DFT results

Nb (space group Im-3m, cubic), migration of a substitutional Ag impurity atom into a neighboring V_Nb, migration path of 2.86 Å, initial-to-final site vector (0.5, 0.5, 0.5) in crystal coordinates | PBEsol + a wind-force scattering model (remark: the same calculation in r2SCAN missed its lab check; its sign is often wrong in transition metals) | electron-wind coefficient K, the wind's effective charge times the resistivity (negative if pushed along the electron flow) (current along the jump) 30 μΩ cm
Al (space group Fm-3m, cubic), migration of a substitutional Re impurity atom into a neighboring V_Al, migration path of 2.83 Å, initial-to-final site vector (0, 0.5, 0.5) in crystal coordinates | PBEsol + a wind-force scattering model (remark: the same calculation in r2SCAN missed its lab check; may depend on the cell's size) | electron-wind coefficient K, the wind's effective charge times the resistivity (negative if pushed along the electron flow) (current along the jump) -1514 μΩ cm
Ru (space group P63/mmc, hexagonal), migration of a substitutional Si impurity atom into a neighboring V_Ru, migration path of 2.64 Å, initial-to-final site vector (0.33, 0.67, 0.5) in crystal coordinates | r2SCAN + a wind-force scattering model (remark: this method missed its lab check; its sign is often wrong in transition metals) | electron-wind coefficient K, the wind's effective charge times the resistivity (negative if pushed along the electron flow) (current along the jump) 93 μΩ cm | electron-wind coefficient K, the wind's effective charge times the resistivity (negative if pushed along the electron flow) (current along c) 110 μΩ cm | electron-wind coefficient K, the wind's effective charge times the resistivity (negative if pushed along the electron flow) (current across c) 60 μΩ cm
Ag (space group Fm-3m), jump of one solute Rh atom into a neighboring Ag vacancy, 2.9 Å jump with fractional vector 0, 0.5, 0.5 | r2SCAN + a wind-force scattering model (remark: this method missed its lab check) | electron-wind coefficient K, the wind's effective charge times the resistivity (negative if pushed along the electron flow) (current along the jump) -343 μΩ cm
Mo (space group Im-3m), jump of one solute Ta atom into a neighboring Mo vacancy, 2.73 Å jump with fractional vector 0.5, 0.5, 0.5 | r2SCAN + a wind-force scattering model (remark: this method missed its lab check; its sign is often wrong in transition metals) | electron-wind coefficient K, the wind's effective charge times the resistivity (negative if pushed along the electron flow) (current along the jump) 81 μΩ cm
W (space group Im-3m, cubic), vacancy-mediated jump of one V solute atom into an adjacent vacant W site, migration path of 2.74 Å, initial-to-final site vector (0.5, 0.5, 0.5) in crystal coordinates | PBEsol + a wind-force scattering model (remark: the same calculation in r2SCAN missed its lab check; the calculated sign isn't robust; its sign is often wrong in transition metals) | electron-wind coefficient K, the wind's effective charge times the resistivity (negative if pushed along the electron flow) (current along the jump) 48 μΩ cm
Cu (space group Fm-3m, cubic), migration of a substitutional Re impurity atom into a neighboring V_Cu, migration path of 2.53 Å, initial-to-final site vector (0, 0.5, 0.5) in crystal coordinates | r2SCAN + a wind-force scattering model (remark: this method missed its lab check; not relaxed in its magnetic state) | electron-wind coefficient K, the wind's effective charge times the resistivity (negative if pushed along the electron flow) (current along the jump) -831 μΩ cm